formula & symmetry & case & method & remark & E$_{form}$ [eV] \\
\hline
Ru$_2$TaHf$_3$ & P4/mmm & neutral Ru-on-Ta antisite defect, 24-site supercell, all Δμ = 0 relative to the elemental phases & vdW-DF2 & doubtful: it includes the strain energy of another functional's geometry & -1.5 \\
Nb$_3$Ti$_5$C$_4$ & Cm & neutral B in an interstitial position, 24-site supercell, all Δμ = 0 relative to the elemental phases & MACE-MPA-0 (machine-learned potential) & - & -0.9 \\
Sc$_5$S$_7$ & C2/m & neutral missing S atom (site 4 of 4), in the scandium-rich limit, using a cell of 36 atoms & r2SCAN+D3(BJ) & - & 0.5 \\
BSF & Amm2 & neutral S vacancy, 24-atom cell, from the pure elements & N12 & doubtful: it includes the strain energy of another functional's geometry & 4.1 \\
SrHOI & P6$_3$mc & neutral interstitial I, 32-site supercell, all Δμ = 0 relative to the elemental phases & SevenNet-l3i5+D3(BJ) (machine-learned potential) & - & 1.0 \\
Y$_6$C$_2$N & C2/m & neutral C-on-N antisite defect, 36-site supercell, all Δμ = 0 relative to the elemental phases & r2SCAN meta-GGA & - & 2.4 \\
MnMo$_5$Nb$_6$ & Immm & neutral H in an interstitial position, 24-site supercell, all Δμ = 0 relative to the elemental phases & SevenNet-l3i5 (machine-learned potential) & - & 0.1 \\
Al$_3$Ga$_4$P$_4$As$_3$ & Imm2 & neutral As-on-Al antisite defect (site 1 of 3), 28-site supercell, all Δμ = 0 relative to the elemental phases & PET-MAD-S 1.6 (machine-learned potential) & - & 3.0 \\
ZrHf$_2$Se$_2$Te$_4$ & P3m1 & neutral missing Te atom (site 2 of 4), 36-site supercell, all Δμ = 0 relative to the elemental phases & N12 & doubtful: it includes the strain energy of another functional's geometry & 3.2 \\
Al$_2$GaY & P4/mmm & neutral missing Ga atom, 32-site supercell, all Δμ = 0 relative to the elemental phases & r2SCAN+SOC & - & 1.6 \\
Al$_3$Ga$_3$PAs$_5$ & Pmm2 & neutral Ga-on-As antisite defect (next to 4 Al), 24-site supercell, all Δμ = 0 relative to the elemental phases & WC & doubtful: it includes the strain energy of another functional's geometry & 3.0 \\
ordered Sn$_{0.5}$Ge$_{3.5}$C & I$\bar{4}$m2 & neutral Ge-on-C antisite defect, 50-site supercell, all Δμ = 0 relative to the elemental phases & DFT-LDA & doubtful: it includes the strain energy of another functional's geometry & -3.5 \\
Sn$_2$Cd$_2$Rb$_3$Cs & Pm & neutral missing Sn atom (8-fold site), 32-site supercell, all Δμ = 0 relative to the elemental phases & TM & doubtful: it includes the strain energy of another functional's geometry & 1.7 \\
WTi$_2$ & P$\bar{3}$m1 & neutral Ti-on-W antisite defect, in the titanium-rich limit, using a cell of 27 atoms & DFT-LDA & doubtful: it includes the strain energy of another functional's geometry & 0.2 \\
Sr2Ir3AgSn4 & P-4m2 & neutral Ir-on-Sn antisite (site 2 of 3), 30-atom cell, from the pure elements & HSE06 hybrid DFT & doubtful: it includes the strain energy of another functional's geometry & 1.9 \\
Al2MnWO8 & Cmmm & neutral Al-on-W antisite, 48-atom cell, from the pure elements & DFT (PBEsol) & - & 2.2 \\
W$_2$Nb$_2$S$_7$Te & P1 & neutral missing Nb atom (4-fold site), 24-site supercell, all Δμ = 0 relative to the elemental phases & HSE06+D3(BJ) & doubtful: it includes the strain energy of another functional's geometry & 5.2 \\
OsGa2 & Fddd & neutral Os vacancy, 36-atom cell, Ga-rich & DFT (PBEsol) & - & 1.2 \\
HfCuAl2 & P4/mmm & neutral Cu-on-Hf antisite, 32-atom cell, from the pure elements & SevenNet-l3i5 (machine-learned potential) & - & 1.3 \\
WNbGe$_2$Si$_2$ & P4mm & neutral missing Nb atom, 24-site supercell, all Δμ = 0 relative to the elemental phases & PET-MAD-S 1.6 (machine-learned potential) & - & 4.0 \\
Al3BN2P2 & P3m1 & neutral N vacancy (next to 1 B), 32-atom cell, from the pure elements & DFT-LDA & doubtful: it includes the strain energy of another functional's geometry & 5.0 \\
InFe$_3$ & P6$_3$/mmc & neutral missing In atom, in the indium-rich limit, using a cell of 24 atoms & DFT (PBEsol) & - & 2.8 \\
HfLi$_2$Br$_6$ & P$\bar{3}$1m & neutral missing Br atom, 27-site supercell, all Δμ = 0 relative to the elemental phases & SevenNet-0+D3(BJ) (machine-learned potential) & - & 2.5 \\
Ag$_4$LaMg$_2$Ca & R$\bar{3}$m & neutral Mg-on-La antisite defect, 32-site supercell, all Δμ = 0 relative to the elemental phases & SevenNet-0 (machine-learned potential) & - & 1.0 \\